## V4MoSn [Amm2, No. 38]
AM05 results
remark: doubtful: it includes the strain energy of another functional's geometry
mixing energy relative to Mo5Sn and V5Sn in the Cmmm structure: -55.86 meV atom⁻¹